Simulation summary

formula & case & functional & remark & mass-weighted lattice relaxation ΔQ between the +4 and +3 charge states [amu^½ Å] & maximum atomic displacement between charge states +4 and +3 [Å] \\
\hline
monoclinic hafnium oxide & C$_{\mathrm{O}}$ defect, O site type: 3 × Hf at mean 2.08 Å, spin polarization 0 μB at q = +4 and 1 μB at q = +3, metastable minimum used for q = +4 & DD-r2SCAN & it has rearranged away from the named sites & 3.04 & 0.21 \\